Calculated properties

With PBEsol, we obtain for Sc2InN3 (C2/m, #12) a computed Eg of 1.02 eV. With PBE0@PBE, we obtain for HfGeSi2O8 (Pm, #6) (+1.5% biaxial strain in the (010) plane) a computed Eg of 4.48 eV. Calculations on LaBiAl2O6 (P4/mmm, #123) with WC yield a computed Eg of 3.02 eV. Calculations on Sc3GaN4 (C2/m) with HSE06 yield a computed Eg of 1.64 eV. Calculations on ZrTi3O8 (C222, #21) with r2SCAN yield a computed Eg of 2.62 eV. Calculations on 4H diamond (carbon) (P6_3/mmc, #194) with LAK yield a computed Eg of 5.15 eV. In experiments on C (diamond, Fd-3m), the band gap is 5.5 eV (298 K). Calculations on CaMgH4 (P2_1/m, #11) (-1.5% biaxial strain in the (010) plane) with HSE06@PBE yield a computed Eg of 3.31 eV. Calculations on ZrTa (Cmmm, #65) with PBE yield a computed Eg of 0.00 eV. With WC, we obtain for CoPd (R-3m, #166) (-1.5% biaxial strain in the (10-10) plane) a computed Eg of 0.00 eV. In experiments on unstrained Pd0.5Co0.5 (alloy), the band gap is 0 eV (metallic, no gap). Calculations on MAX-phase Ti2AlN (+1% biaxial strain in the (10-10) plane, other dimensions held) with PBEsol yield a computed Eg of 0.00 eV. When unstrained Ti2AlN (MAX phase, P63/mmc) is measured, the band gap is 0 eV (a metal, no gap). With HSE06, we obtain for Ba2Sc4HfZrO12 (Pm, #6) (at 8 GPa) a computed Eg of 5.11 eV. With PBE, we obtain for TaNb2VO10 (Pm, #6) (at 1.5 GPa) a computed Eg of 1.02 eV.